Task: estimate the rev-vdW-DF2//r²SCAN+rVV10 result for an inhibitor layer of butanoic acid (bound by nPrCOOH → C4H7O2* + ½ H2) on clean copper (111) surface (lateral cell area: 1.48 nm²) (remark: r2SCAN+rVV10 missed its lab check on layers' densities and losses).
Answer: saturated surface coverage, with filling stopped when sites run out or the energy gain per further molecule is more than 0.6 eV below that of the first 5.4 molecules per nm²

Task: estimate the rev-vdW-DF2//r²SCAN+rVV10 result for an inhibitor layer of methoxytrimethylsilane (bound by SiMe3(OMe) → SiC4H11O* + ½ H2) on clean tungsten (110) surface (lateral cell area: 1.48 nm²) (remark: r2SCAN+rVV10 missed its lab check on layers' densities and losses; a molecule has in effect broken).
Answer: saturated surface coverage, with filling stopped when sites run out or the energy gain per further molecule is more than 0.9 eV below that of the first 2.7 molecules per nm²

Task: estimate the ωB97M-V//r²SCAN+rVV10 result for an inhibitor layer of 1,3-dimethylimidazol-2-ylidene (bound by IMe → IMe*) on a-Al2O3 slab with 7.2 surface OH per nm² (lateral cell area: 1.11 nm²) (remark: r2SCAN+rVV10 missed its lab check on layers' densities and losses; one more molecule would fit; one patch of a glass that a learned potential made; the slab has a lower form).
Answer: saturated surface coverage, with filling stopped when sites run out or the energy gain per further molecule is more than 0.5 eV below that of the first 0.9 molecules per nm²

Task: estimate the optB88-vdW//r²SCAN+rVV10 result for an inhibitor layer of FC6H4NH2 (bound by FC6H4NH2 + OH* → C6H5NF* + H2O) on a-SiO2 slab with 4.1 surface OH per nm² (lateral cell area: 1.45 nm²) (remark: r2SCAN+rVV10 missed its lab check on layers' densities and losses; one patch of a glass that a learned potential made; the full layer is unfavourable at 200 °C and 100 Pa; the slab has a lower form; this layer may not form).
Answer: saturated surface coverage, with filling stopped when sites run out or the energy gain per further molecule is more than 0.6 eV below that of the first 3.4 molecules per nm²

Task: estimate the HSE06-D3(BJ)//r²SCAN+rVV10 result for an inhibitor layer of (dimethylamino)trimethylsilane (bound by SiMe3(NMe2) + F* → C2H6N* + SiC3H9F) on a-HfO2 (F coverage: 6.7 nm⁻²) (lateral cell area: 1.19 nm²) (remark: r2SCAN+rVV10 missed its lab check on layers' densities and losses; another form might fill its gaps; one patch of a glass that a learned potential made; the slab has a lower form; this layer may not form).
Answer: saturated surface coverage, with filling stopped when sites run out or the energy gain per further molecule is more than 0.8 eV below that of the first 2.5 molecules per nm²

Q: What does optB88-vdW//r²SCAN+rVV10 give for an inhibitor layer of pivalic acid (bound by tBuCOOH → C5H9O* + O* + ½ H2) on clean molybdenum (110) surface (lateral cell area: 1.54 nm²) (remark: r2SCAN+rVV10 missed its lab check on layers' densities and losses; the first product reacted further)?
A: The saturated surface coverage, with filling stopped when sites run out or the energy gain per further molecule is more than 2.0 eV below that of the first is 2.6 molecules per nm².